Calculations on orthorhombic gadolinium oxyhydroxide in Pnma, no. 62 with r²SCAN yield a net magnetic moment of 0.00 μB/atom.
Calculations on tetragonal ordered Cs0.2K0.8F in I4/mmm, no. 139 with r²SCAN yield a net magnetic moment of 0.00 μB/atom.